First-principles data

Ti(10-10)/1L-WSSe (S side down) by r2SCAN+rVV10 (remark: the sheet didn't stay whole) => unrelaxed work of separation 3.79 J/m², spacing 1.55 Å, work function of the contact 3.94 eV, change of vacuum level on adding the sheet 0.373 eV
HfZrO4(001) [P-1] [baddeleyite (001)] on top of BaSiF6(10-10) [R-3m] by r2SCAN+rVV10 with HSE06 band edges => valence offset (film less substrate) 3.02 eV, conduction offset (film less substrate) -1.93 eV